Simulation summary

## lone F atom on free-standing monolayer h-BN with one B vacancy whose 3 bordering atoms are exchanged for O
r²SCAN+rVV10 results
remark: r2SCAN+rVV10 missed the one such barrier measured; bonds of the sheet break open
barrier to pass through the sheet from where it lands: 1.77 eV
energy relative to the free atom (at the transition state for passing through): 0.04 eV
energy relative to ½ F2 (at the transition state for passing through): 0.88 eV
energy relative to an adatom on the pristine sheet (at the transition state for passing through): 1.67 eV